## PtVSbS6 (P21/m)
r2SCAN+rVV10 results
volume: 20.4 Å³/atom

## NaAgFe2S4 (Pc, #7)
HSE06 hybrid DFT results
calculated band gap: 2.15 eV

## K4MoO4 (P-42_1c, #114)
r2SCAN meta-GGA results
bulk modulus: 38 GPa

## ScW2Ge (P4_2/n, #86)
r2SCAN meta-GGA results
density: 11.98 g/cm³
energy above competing phases: 392 meV/atom
cohesive energy: 6.02 eV/atom
states at Fermi level: 0.52 per eV per atom

## BiNiO2F (Cm, #8)
r2SCAN+rVV10, at 0 K, by one route results
spontaneous polarisation: 103.0 μC/cm²

## SrFeAsO (I-4m2, #119)
r2SCAN meta-GGA results
volume: 17.9 Å³/atom

## Cs10Rb2TiPb5Sn3S4 (P1, #1)
r2SCAN+rVV10 results
shear modulus: 5 GPa
Young's modulus: 13 GPa

## Co6ZnAl (P4/mmm)
r2SCAN meta-GGA results
shear modulus: 91 GPa
Young's modulus: 235 GPa

## Bi6Sb4Se15 (P-3), no spin
r2SCAN+rVV10 results
energy of formation: -0.32 eV/atom

## Hf6Zr2C (Fm-3m, #225)
r2SCAN meta-GGA results
volume: 20.6 Å³/atom

## Tl5Gd3O12 (R-3, #148)
r2SCAN meta-GGA results
remark: the magnetic order is undecided
net moment: 0.00 μB/atom

## La3ZrN4 (P6_3/mmc, #194)
r2SCAN meta-GGA results
density: 7.19 g/cm³
energy above competing phases: 170 meV/atom
cohesive energy: 6.05 eV/atom
states at Fermi level: 0.23 per eV per atom

## AlSiSe3 (P-31m)
r2SCAN+rVV10 results
density: 4.25 g/cm³
energy above competing phases: 1 meV/atom
cohesive energy: 4.06 eV/atom

## Mg2MoSe3 (P-1, #2)
r2SCAN+rVV10 results
energy of formation: -1.14 eV/atom

## YCoSi2 (Cmcm)
r2SCAN meta-GGA results
energy of formation: -0.75 eV/atom

## CsCN (R3m)
diffusion Monte Carlo on cohesion (with LDA's fixed nodes, against r2SCAN) results
correction by diffusion Monte Carlo to the cohesive energy: 0.08 eV per atom

## Ag2InAlO4 (Pnnm, #58)
r2SCAN meta-GGA results
density: 6.87 g/cm³
energy above competing phases: 40 meV/atom
cohesive energy: 4.56 eV/atom

## Mg3TeO6 (R-3)
r2SCAN meta-GGA results
volume: 11.0 Å³/atom

## LiSiBO4 (Pc, #7), (10-1) surface plane
r2SCAN meta-GGA results
surface energy: 1.15 J/m2

## Sr3ZrSe5 (C2/m, #12)
r2SCAN+rVV10 results
energy of formation: -2.06 eV/atom

## LuTaRu4Sn2 (P4/mmm, #123), (001) surface plane
r2SCAN meta-GGA results
surface energy: 2.15 J/m2

## InGa3N4 (P6_3mc, #186)
r2SCAN meta-GGA results
bulk modulus: 180 GPa

## MnFeRuO6 (P312)
r2SCAN+U results
calculated least direct gap: 1.26 eV

## FeGeTe (C2/m, #12)
r2SCAN meta-GGA results
largest atomic moment: 3.26 μB
magnetisation: 0.00 T
size of the spin polarisation at Fermi level: 0.00 %
lead of parallel spins over the best other order: -213 meV per magnetic atom